CuInP2S6 single layer adopting the CuInP2S6-type lattice, -1% equibiaxial strain, uniform 180° polarization switching, no cell relaxation / DFT-r2SCAN (remark: not checked against measurements) / switching barrier: 265.56 meV per 10-atom cell